Crystal & System & Theory & Remark & net spin magnetic moment in charge state +1 [Bohr magnetons] & Minimum bond length at the Cl atom (Cl–Si bond), charge state +1 [Å] & IAO charge on the chlorine atom (q = +1) [e] \\
\hline
(V_O + Cl) near the interface of polar-oriented GaN with overlying SiO₂ & amorphous SiO₂ on GaN(0001) (Ga face), interface no. 1, 0.7 Å from the interface into the SiO₂ & DFT-HSE06 & one site in one model & 0.00 & 2.200 & -0.14 \\